Computed values

| formula | system | method | remark | result |
|---|---|---|---|---|
| H3PO4-aided aqueous reaction of water with the SiBN model cluster Si(NH2)3-NHBH2 that breaks the Si–N bond | 3 further explicit waters, etchant at 1 mol/L | ωB97M-V/SMD//B3LYP-D4 | this method missed its lab check | relative Gibbs energy of the pre-reactive complex (25 °C, separated reactants as zero) -10.8 kJ/mol; G(product complex) − G(separated reactants) at 25 °C -92.0 kJ/mol |
| a-InGaZnO (In:Ga:Zn = 1:1:2) | Ga atom (bonded to 5 O; to 4 O without the defect; 3.14 Å from the defect) at an O vacancy holding one H (charge -1; as H on metal; the missing O was bonded to 2 Ga and 1 Zn; nearest metals In at 1.8 Å, Zn at 2.1 Å, Ga at 2.7 Å, In at 3.0 Å and Ga at 3.1 Å) | r2SCAN | not checked against measurements; a learned potential made the glass; it may ionize in a larger cell; metals trap two of the electrons, and in HSE06 such forms are almost never as stable as charge +1; without the cell's charged background, about 0.2 eV higher per unit of positive charge; with the core hole its sign may differ | Ga 1s BE shift (initial state only) vs. mean Ga BE of the defect-free film -0.32 eV; change in the atom's initial-state Ga 1s binding energy on introducing the defect -0.61 eV |